Computed values

With r²SCAN+rVV10, we obtain for the reaction O-H* + Ru(cymene)(chd) → O-Ru(chd)(cymene·H)* (Ru(cymene)(chd) = (1,3-cyclohexadiene)(p-cymene)ruthenium) at a full inhibitor layer of (dimethylamino)trimethylsilane (bound by SiMe3(NMe2) + H* → SiC3H9* + C2H7N; 2.8 per nm²), less one molecule per cell, on a-SiO₂ slab with 4.1 surface OH per nm² (1.45 nm² surface unit cell) (remark: one patch of a glass that a learned potential made; the slab has a lower form) a reacting H-C distance at the transition state of 1.36 Å, a reacting Ru-O distance at the transition state of 2.33 Å, a reacting O-H distance at the transition state of 1.30 Å and a reacting Ru-C distance at the transition state of 2.93 Å.